a free-standing (001) slab of monoclinic (P21/c) Hf0.5Zr0.5O2 with 2 cation layers (bare, with alternating planes of hafnium and zirconium) was studied in r²SCAN+rVV10 (remark: not checked against measurements; it may have no barrier to the lower form; only metastable), where its surface excess stress parallel to the cell edge of length 5.11 Å (positive values indicate tension) equals 2.28 N/m, its τ_⊥ (surface stress normal to the 5.11 Å cell edge, tension positive) equals 1.61 N/m and its shear surface stress along the 5.11 Å cell edge (absolute value) equals 1.57 N/m.